Computed values

Compound, System, Method, Remark, "lg θeq for molecular adsorption at 250 °C, with no reactions considered"
clean (0001) facet of Ru, "tetrakis(dimethylamido)hafnium adsorbed on a full inhibitor layer of 1-hexene (bound by BuCHCH2 → C6H11* + ½ H2; 4.4 per nm²), 1.57 nm² slab cell, gas phase at 10 Pa", transition-state theory on optB88-vdW//r2SCAN+rVV10, not checked against measurements; with estimated vibrations, -6.9
bare W(110), "tricarbonyl(cycloheptatriene)molybdenum adsorbed on a full inhibitor layer of aniline (bound by aniline → C6H6N* + ½ H2; 2.7 per nm²), 1.48 nm² cell, gas at 10 Pa", transition-state theory on r2SCAN+rVV10, not checked against measurements; with estimated vibrations, -7.5
non-crystalline HfO₂ with 6.7 surface OH groups per square nanometer, "tris(methylcyclopentadienyl)yttrium adsorbed on a full inhibitor layer of (dimethylamino)trimethylsilane (bound by SiMe3(NMe2) + H* → SiC3H9* + C2H7N; 2.5 per nm²), 1.19 nm² slab cell, gas phase at 10 Pa", transition-state theory on r2SCAN+rVV10, not checked against measurements; one patch of a glass that a learned potential made; with estimated vibrations, -6.6
"methylated amorphous SiO2 (a model of SiOCH), with 2.8 Si-CH3 and 1.4 OH per nm², carrying the product of O-H* + Ru(acac)2(CO)2 → O-Ru(acac)(CO)2* + Hacac", "H2 adsorbed, 1.45 nm² slab cell, gas phase at 10 Pa", transition-state theory on HSE06-D3(BJ)//r2SCAN+rVV10, not checked against measurements; one patch of a glass that a learned potential made; the slab may have a lower form, -7.7
clean TiN(100), "bis(acetylacetonato)dioxomolybdenum adsorbed on a full inhibitor layer of butanethiol (bound by BuSH → C4H9S* + ½ H2; 5.6 per nm²), 1.78 nm² slab cell, gas phase at 10 Pa", transition-state theory on r2SCAN+rVV10, not checked against measurements; its electronic state is in doubt; the reference layer relaxed to a lower form; with estimated vibrations, -9.6
clean (111) facet of Cu, "(1-ethyl-1,4-cyclohexadiene)(ethylbenzene)ruthenium adsorbed on a full inhibitor layer of butanethiol (bound by BuSH → C4H9S* + ½ H2; 6.1 per nm²), 1.48 nm² slab cell, gas phase at 10 Pa", transition-state theory on rev-vdW-DF2//r2SCAN+rVV10, not checked against measurements; with estimated vibrations, -10.7